Formula & System & Functional & Result \\
\hline
t-ZrO2 (P42/nmc) with 6.25% N on the anion sites and 3.12% compensating O vacancies (per O site) & relaxed lattice, Zr32O58N4 simulation cell & r²SCAN+rVV10 & mean Born effective charge of Zr 5.42 e; mean Born effective charge of O -2.75 e; mean Born effective charge of N -3.45 e \\
tetragonal P42/nmc phase of ZrO2 with 1.56% of the O sublattice left vacant without charge compensation & epitaxially constrained to the polar phase's 0% biaxially strained (001) plane, in its own most stable orientation, Zr32O63 cell & r²SCAN+rVV10 & mean Born effective charge of Zr 5.39 e; mean Born effective charge of O -2.74 e \\
monoclinic (P21/c) ZrO2 & clamped to the polar phase's (101) plane at +3% biaxial strain, in its own lowest orientation & r²SCAN+rVV10 & mean Born effective charge of Zr 5.33 e; mean Born effective charge of O -2.66 e \\
nitrogen-doped polar orthorhombic ZrO2 (space group Pca2_1), N on 3.12% of anion sites, compensating V_O on 1.56% of O sites & (111) thin film biaxially strained by +2%, Zr32O61N2 simulation cell & r²SCAN+rVV10 & mean Born effective charge of Zr 5.33 e; mean Born effective charge of O -2.69 e; mean Born effective charge of N -3.16 e \\
monoclinic (P21/c) ZrO2 with N on 1.56% of the anion sites and F on 1.56% of the anion sites & relaxed lattice, Zr32O62NF simulation cell & r²SCAN+rVV10 & mean Born effective charge of Zr 5.28 e; mean Born effective charge of O -2.65 e; mean Born effective charge of N -3.25 e; mean Born effective charge of F -1.61 e \\